Task: estimate the r²SCAN on r²SCAN+rVV10 geometries result for a free-standing (111) film of 6 cation layers cut from monoclinic (P21/c) Hf0.5Zr0.5O2 (Hf and Zr in alternate planes, bare, doped with 2 N for O and 1 O vacancy per 49 Å² cell, dopants in the middle layers) (remark: not checked against measurements).
Answer: reaction energy for N doping by NH3 with H2O given off 3.243 eV per N and magnitude of the doping-induced change in the vacuum-level step 0.00 eV